Computed values

| Compound | Space group | Functional | Work function Φ [eV] |
|---|---|---|---|
| tetragonal SrPt$_{2}$Ge$_{2}$ (102) surface | No. 139 | r2SCAN | 3.48 |